Computed values

CH3CHI adsorbed on Ir(111) with a precoverage of 2.9 CH2CHCH2 nm⁻² (supercell area of 1.03 nm²) was studied in r2SCAN+rVV10//rev-vdW-DF2 (remark: the same calculation in rev-vdW-DF2 missed its lab check on clean surfaces), where its formation energy (against CH4(g), HI(g) and H2(g)) equals 0.76 eV.
Within r2SCAN+rVV10//rev-vdW-DF2, Rh(chd) adsorbed on Rh(100) (chd: 1,3-cyclohexadiene) (remark: the same calculation in rev-vdW-DF2 missed its lab check) is found to have a formation energy (against Rh(s), CH4(g) and H2(g)) of 5.24 eV.
C substituting for Si near the SiO2/4H-SiC interfaces on the (0001) and (000-1) faces, model 3 (5.1 Å into the amorphous SiO2 from interface 1, the Si face, (0001), of 4H-SiC against SiO2, at a site bonded to 4 O, Fermi level at the VBM of 4H-SiC, against graphite and Si) was studied in HSE06 (remark: one site in one model; includes a wider rearrangement of the stack; its depth differs with its charge; not checked against measurements), where its formation energy (charge -2) equals 14.65 eV.
O adatom on Ru(0001) precovered with 11.8 F atoms per nm² (supercell area of 1.02 nm²) was studied in optB88-vdW//rev-vdW-DF2 (remark: the same calculation in rev-vdW-DF2 missed its lab check on clean surfaces), where its formation energy (against H2O(g) and H2(g)) equals 0.45 eV and its change in adsorption energy from the clean surface (positive if weaker) equals 1.14 eV.
Within rev-vdW-DF2, NH2 adsorbed on Mo(321) with a precoverage of 1.2 C6H6 nm⁻² (supercell area of 1.67 nm²) (remark: this method missed its lab check on clean surfaces) is found to have a formation energy (against NH3(g) and H2(g)) of -1.69 eV.
Within RPBE//rev-vdW-DF2, SiC(CH3)(NCH3)2(ads) on the mixed Ni–Si termination of NiSi(010) (unit cell edges b < a < c) (remark: the same calculation in rev-vdW-DF2 missed its lab check; the surface itself rearranges; a pose that displaces a surface atom is lower) is found to have a formation energy (against CH4(g), NH3(g), SiH4(g) and H2(g)) of 5.23 eV.